Simulation summary

DFT (r2SCAN) run on In2O3 (Ia-3) with Mo on 6.25% of the In sites (1.9×10²¹ cm⁻³), periodic array of neutral dopants, site beside 6 O, at the undoped r2SCAN lattice, site symmetry -3 (remark: not checked against measurements; another form is close in energy, and other methods may prefer it) finished: mean nearest-neighbor distance of Mo = 2.123 Å, displacement of Mo from the lattice site = 0.00 Å, magnetic moment per dopant = 2.81 μB, mean nearest-neighbor distance of the replaced atom in the undoped host = 2.183 Å, mean linear lattice strain if the cell were freed = -0.094 %, linear lattice strain per dopant density = -0.49 Å³